DFT results

Task: estimate the ωB97M-V//r2SCAN+rVV10 result for the reaction Al(hfac)* + Hhfac(g) → Al(hfac)2* + H* (on O) at a top Al atom (originally bonded to 3 O) on bare α-Al2O3(0001) (1.37 nm² cell) (remark: not checked against measurements; crowded by its periodic images).
Answer: reaction energy of the ligand's uptake -2.64 eV